Calculated properties

GGA-PBEsol predicts that TaNbV4 [F-43m] has a polycrystalline Poisson's ratio ν (Hill average) of 0.423, a longitudinal acoustic velocity (polycrystalline average) of 5.269 km s⁻¹, a v_t (polycrystal) of 1.922 km s⁻¹ and a Debye temperature from elastic constants of 265.5 K.